First-principles data

[PBEsol] AgBr2Cs, slab model of the (100) surface, t ≈ 10 Å, outermost Ag atoms replaced with Li: mean distance to the nearest neighbour = 2.822 Å, height between the outermost atoms = 8.186 Å, distance from a replaced site to the nearest atom of the rest of the film = 2.449 Å
[r²SCAN] Mo7Ta in R-3m, (10-10) surface plane, 3.9 Å thick: mean distance to the nearest neighbour = 2.449 Å, distance between the film's outermost nuclei = 2.511 Å, shortest distance between two atoms = 2.284 Å
[PBEsol] Rh2Ni3, (001) film, about 13 Å thick ({110} on the underlying cubic axes), with Co for the outermost Ni: mean distance to the nearest neighbour = 2.477 Å, height between the outermost atoms = 11.34 Å, distance from a replaced site to the nearest atom of the rest of the film = 2.435 Å
[r2SCAN+rVV10] Co3NiO8 in R-3m, sheet, 1 layer: mean distance to the nearest neighbour = 1.857 Å, height between the outermost atoms = 1.888 Å, lattice constant a = 5.558 Å
[r²SCAN] CoLa3 in Pnma, (100) surface plane, 6.9 Å thick: mean distance to the nearest neighbour = 2.480 Å, distance between the film's outermost nuclei = 6.256 Å, shortest distance between two atoms = 2.149 Å
[r²SCAN] BaMoO6Sb in P312, (11-20) surface plane, 5.4 Å thick: mean distance to the nearest neighbour = 1.941 Å, distance between the film's outermost nuclei = 5.239 Å, shortest distance between two atoms = 1.701 Å
[r²SCAN] Bi2Sb2Te3 in R-3m, (11-20) surface, 10.9 Å film: mean distance to the nearest neighbour = 2.907 Å, distance between the film's outermost nuclei = 8.781 Å, shortest distance between two atoms = 2.755 Å
[PBEsol] ClEuO3Ti, slab model of the (100) surface, t ≈ 9 Å, outermost O atoms replaced with S: mean distance to the nearest neighbour = 2.118 Å, height between the outermost atoms = 10.66 Å, distance from a replaced site to the nearest atom of the rest of the film = 2.585 Å
[r²SCAN] CaSbSc in I4/mmm, (100) surface plane, 6.7 Å thick: mean distance to the nearest neighbour = 3.095 Å, distance between the film's outermost nuclei = 4.940 Å, shortest distance between two atoms = 2.991 Å
[HSE06] MgCd2Hg2Te5 in R3m, (11-20) surface, 6.9 Å film: mean distance to the nearest neighbour = 2.777 Å, distance between the film's outermost nuclei = 5.029 Å, shortest distance between two atoms = 2.738 Å
[PBEsol] CoRh in P4mm, (110) surface plane, 3.7 Å thick: mean distance to the nearest neighbour = 2.386 Å, distance between the film's outermost nuclei = 1.874 Å, shortest distance between two atoms = 2.269 Å
[r²SCAN] Ru4ScZr3 in R-3m, (10-10) surface plane, 3.9 Å thick: mean distance to the nearest neighbour = 2.539 Å, distance between the film's outermost nuclei = 3.091 Å, shortest distance between two atoms = 2.406 Å
[HSE06] Cd3Hg2Se2Te3 in Cm, (010) surface plane, 6.7 Å thick: mean distance to the nearest neighbour = 2.689 Å, distance between the film's outermost nuclei = 5.014 Å, shortest distance between two atoms = 2.598 Å
[HSE06] AgSbS2 in P2/c, (010) surface, 11.4 Å film: mean distance to the nearest neighbour = 2.502 Å, distance between the film's outermost nuclei = 8.607 Å, shortest distance between two atoms = 2.437 Å
[PBEsol] CoEuGe3 in I4mm, (100) surface plane, 6.4 Å thick: mean distance to the nearest neighbour = 2.455 Å, distance between the film's outermost nuclei = 4.434 Å, shortest distance between two atoms = 2.255 Å
[r²SCAN] CuRu4Ti5 in P4/m, (101) surface plane, 11.1 Å thick: mean distance to the nearest neighbour = 2.524 Å, distance between the film's outermost nuclei = 10.34 Å, shortest distance between two atoms = 2.400 Å
[PBEsol] ZrPd2Zn2, (100) film, about 11 Å thick (on the ordered crystal's own axes), with Ni for the outermost Pd: mean distance to the nearest neighbour = 2.545 Å, height between the outermost atoms = 9.376 Å, distance from a replaced site to the nearest atom of the rest of the film = 2.423 Å
[r²SCAN] HfNiPtZn in I-4m2, (100) surface plane, 5.9 Å thick: mean distance to the nearest neighbour = 2.623 Å, distance between the film's outermost nuclei = 4.266 Å, shortest distance between two atoms = 2.520 Å
[r²SCAN] AuBa3 in R-3m, (11-20) surface plane, 9.2 Å thick: mean distance to the nearest neighbour = 3.532 Å, distance between the film's outermost nuclei = 7.014 Å, shortest distance between two atoms = 3.208 Å
[PBEsol] Fe3Pd5 in P4/mmm, (110) surface, 7.6 Å film: mean distance to the nearest neighbour = 2.545 Å, distance between the film's outermost nuclei = 5.796 Å, shortest distance between two atoms = 2.490 Å
[r2SCAN+rVV10] CoSe2 in P-3m1, sheet, 2 layers: mean distance to the nearest neighbour = 2.347 Å, height between the outermost atoms = 7.889 Å, mean spacing of the layers = 5.248 Å
[HSE06] LiNbO2 in R3m, (11-20) surface plane, 7.2 Å thick: mean distance to the nearest neighbour = 1.980 Å, distance between the film's outermost nuclei = 5.689 Å, shortest distance between two atoms = 1.892 Å
[r²SCAN] Cs5AgBr4 in I4/mmm, (110) surface, 7.2 Å film: mean distance to the nearest neighbour = 3.602 Å, distance between the film's outermost nuclei = 3.869 Å, shortest distance between two atoms = 3.578 Å
[HSE06] K2CdGeSe4 in I-4, (100) surface, 11.3 Å film: mean distance to the nearest neighbour = 2.622 Å, distance between the film's outermost nuclei = 10.31 Å, shortest distance between two atoms = 2.281 Å
[r²SCAN] Ge2Ta2Ti in P4/mbm, (100) surface plane, 6.7 Å thick: mean distance to the nearest neighbour = 2.622 Å, distance between the film's outermost nuclei = 5.459 Å, shortest distance between two atoms = 2.598 Å
[r²SCAN] GeHfSe in P4/nmm, (100) surface plane, 11.1 Å thick: mean distance to the nearest neighbour = 2.680 Å, distance between the film's outermost nuclei = 9.531 Å, shortest distance between two atoms = 2.603 Å
[PBEsol] IrCo5 in Cm, (010) surface, 3.8 Å film: mean distance to the nearest neighbour = 2.354 Å, distance between the film's outermost nuclei = 2.614 Å, shortest distance between two atoms = 2.306 Å
[PBEsol] CrNiP in Pnma, (010) surface plane, 3.5 Å thick (remark: not the ground state): mean distance to the nearest neighbour = 2.251 Å, distance between the film's outermost nuclei = 2.003 Å, shortest distance between two atoms = 2.209 Å
[HSE06] La2NiTiO6 in P21/c, (010) surface, 5.5 Å film: mean distance to the nearest neighbour = 1.981 Å, distance between the film's outermost nuclei = 4.783 Å, shortest distance between two atoms = 1.813 Å
[r²SCAN] Hf5Zn3 in P4/mmm, (110) surface plane, 4.5 Å thick: mean distance to the nearest neighbour = 2.792 Å, distance between the film's outermost nuclei = 2.962 Å, shortest distance between two atoms = 2.760 Å
[r²SCAN] HfAuAg in P4/nmm, (100) surface, 10.3 Å film: mean distance to the nearest neighbour = 2.801 Å, distance between the film's outermost nuclei = 8.739 Å, shortest distance between two atoms = 2.745 Å
[r²SCAN] TiCuSb in I4/mmm, (100) surface, 11.6 Å film: mean distance to the nearest neighbour = 2.679 Å, distance between the film's outermost nuclei = 10.24 Å, shortest distance between two atoms = 2.491 Å